Calculated properties

| crystal | space group | system | functional | remark | result |
|---|---|---|---|---|---|
| TaMoNiAl(110) surface | F-43m | 4.3 Å film | HISS | - | mean density of states in a window of roughly ±0.2 eV centred on E_F 0.433 states/eV per atom |
| MgY2Se3(110) surface | I4/mmm | 11.2 Å film | r²SCAN | - | mean density of states in a window of roughly ±0.2 eV centred on E_F 0.386 states/eV per atom |
| Nb4CrN5 | I4/m | - | GGA-PBEsol | - | mean density of states in a window of roughly ±0.2 eV centred on E_F 0.437 states/eV per atom; electron spin polarization in an energy window around E_F 20.70 %; VRH shear modulus G 117.5 GPa; E_VRH 313.9 GPa; elastic modulus C11 468.9 GPa; elastic modulus C12 271.4 GPa |
| BeAg2SnTe4 | I-42m | - | r²SCAN | - | mean density of states in a window of roughly ±0.2 eV centred on E_F 0.097 states/eV per atom |
| Y3Ni2Si2 | Immm | - | r2SCAN+rVV10 | - | mean density of states in a window of roughly ±0.2 eV centred on E_F 0.683 states/eV per atom |
| Ca2Al3(100) surface | Fdd2 | 10.1 Å film | HSE | - | mean density of states in a window of roughly ±0.2 eV centred on E_F 0.526 states/eV per atom |
| PtPd | P-6m2 | (11-20) surface, 6.8 Å film | r2SCAN+SOC | doubtful | mean density of states in a window of roughly ±0.2 eV centred on E_F 1.696 states/eV per atom |
| VCoGe(100) surface | Pnma | 11.9 Å film | GGA-PBEsol | - | mean density of states in a window of roughly ±0.2 eV centred on E_F 0.744 states/eV per atom |
| HfZrCoSi2(010) surface | C2/m | 3.8 Å film | HSE | - | mean density of states in a window of roughly ±0.2 eV centred on E_F 0.573 states/eV per atom |
| Ca3Pd2Au | - | (110) surface slab, about 7 Å thick, with Hg for the outermost Au | r²SCAN | doubtful | mean density of states in a window of roughly ±0.2 eV centred on E_F 0.346 states/eV per atom |
| Hf3ZrN3 | R3m | (11-20) surface, 8.0 Å film | r²SCAN | - | mean density of states in a window of roughly ±0.2 eV centred on E_F 0.458 states/eV per atom |
| Zr2FePd(110) surface | P4/mmm | 4.5 Å film | GGA-PBEsol | - | mean density of states in a window of roughly ±0.2 eV centred on E_F 0.689 states/eV per atom; largest local spin magnetic moment μ_spin 0.000 μ_B |
| IrNi3(110) surface | P4/mmm | 7.3 Å film | DFT-LDA | - | mean density of states in a window of roughly ±0.2 eV centred on E_F 1.915 states/eV per atom; electron spin polarization in an energy window around E_F -34.13 %; largest local spin magnetic moment μ_spin 0.641 μ_B |
| Nb4GaC2P | P-6m2 | - | rev-vdW-DF2 | - | mean density of states in a window of roughly ±0.2 eV centred on E_F 0.381 states/eV per atom |
| V2CS2 | P-3m1 | two-dimensional structure, 1 layer | rMS-RPBEl | - | mean density of states in a window of roughly ±0.2 eV centred on E_F 0.325 states/eV per atom |
| Fe8N | - | (101) surface slab, about 8 Å thick, with Co for the outermost Fe | optPBE-vdW | - | mean density of states in a window of roughly ±0.2 eV centred on E_F 1.008 states/eV per atom; electron spin polarization in an energy window around E_F -27.80 %; largest local spin magnetic moment μ_spin 2.813 μ_B |
| LaNbSi3 | P6_3/mmc | - | r²SCAN | - | mean density of states in a window of roughly ±0.2 eV centred on E_F 0.482 states/eV per atom |
| CoPt5 | Cmmm | - | GGA-PBEsol | - | mean density of states in a window of roughly ±0.2 eV centred on E_F 1.312 states/eV per atom; electron spin polarization in an energy window around E_F -31.07 %; VRH shear modulus G 101.5 GPa; E_VRH 271.1 GPa; largest local spin magnetic moment μ_spin 2.071 μ_B; Poisson's ratio ν_H in the Hill approximation 0.335 |
| Ta5Ru3(110) surface | P4/mmm | 11.2 Å film | HISS | - | mean density of states in a window of roughly ±0.2 eV centred on E_F 0.469 states/eV per atom |
| MgScHfFe(110) surface | P4mm | 6.5 Å film | r²SCAN | doubtful | mean density of states in a window of roughly ±0.2 eV centred on E_F 0.858 states/eV per atom |
| Fr3Bi | - | (110) surface slab, about 10 Å thick | r²SCAN | doubtful | mean density of states in a window of roughly ±0.2 eV centred on E_F 0.633 states/eV per atom |
| Co4GaSe8 | F-43m | (001) surface, 15.0 Å film | r2SCAN+rVV10 | - | mean density of states in a window of roughly ±0.2 eV centred on E_F 0.427 states/eV per atom |
| Sc3RhGa2 | P4/mmm | (110) surface, 9.3 Å film | vdW-DF3-opt1 | - | mean density of states in a window of roughly ±0.2 eV centred on E_F 0.758 states/eV per atom |
| Ge9C | Cm | - | HSE | - | mean density of states in a window of roughly ±0.2 eV centred on E_F 0.017 states/eV per atom |
| NbNiGe | I4/mmm | (001) surface, 6.4 Å film | HSE | - | mean density of states in a window of roughly ±0.2 eV centred on E_F 0.254 states/eV per atom |
| NiCu2Al(100) surface | I-4m2 | 5.4 Å film | r2SCAN+rVV10 | doubtful | mean density of states in a window of roughly ±0.2 eV centred on E_F 0.480 states/eV per atom |
| YAg2Al2 | P4/nmm | - | N12 | - | mean density of states in a window of roughly ±0.2 eV centred on E_F 0.541 states/eV per atom |
| HfV3In2C2 | P3m1 | - | r2SCAN+rVV10 | - | mean density of states in a window of roughly ±0.2 eV centred on E_F 0.635 states/eV per atom |
| BeCu | Pm-3m | - | TM | - | mean density of states in a window of roughly ±0.2 eV centred on E_F 0.246 states/eV per atom; avg. Fermi velocity v_F 11.10 10⁵ m/s |
| Ti4MoNi(110) surface | P4/mmm | 6.6 Å film | r²SCAN | - | mean density of states in a window of roughly ±0.2 eV centred on E_F 1.267 states/eV per atom |
| V3Ga2 | - | (100) surface slab, about 10 Å thick, with In for the outermost Ga | DFT-LDA | - | mean density of states in a window of roughly ±0.2 eV centred on E_F 0.842 states/eV per atom |
| YCoSi(100) surface | P4/nmm | 7.8 Å film | r²SCAN | - | mean density of states in a window of roughly ±0.2 eV centred on E_F 0.585 states/eV per atom |